{"formula": "Ti(OiPr)4 adsorbed on bare W(110)", "case": "0.67 intact molecules per nm²", "xc": "vdW-DF2", "remark": "the same calculation in r2SCAN+rVV10 missed its lab check", "adsorption energy, defined as E(adsorbate/surface) − E(surface) − E(free adsorbate) [eV]": -2.22}
{"formula": "loss of one H atom from adsorbed SiH3CH3 to the surface, forming SiH2CH3* and H*, on Si-terminated Mo3Si(110)", "xc": "harmonic transition-state theory on r2SCAN+rVV10//rev-vdW-DF2", "remark": "the same calculation in rev-vdW-DF2 missed its lab check on barriers", "log10 of the forward rate constant in s⁻¹ at 200 °C": 10.6, "log10 of the forward rate constant in s⁻¹ at 300 °C": 11.0, "log10 of the forward rate constant in s⁻¹ at 400 °C": 11.3, "log10 k_b (s⁻¹ per site, unit coverages) at 300 °C": 10.2, "log10 of the reactive sticking probability at 300 °C": 0.0}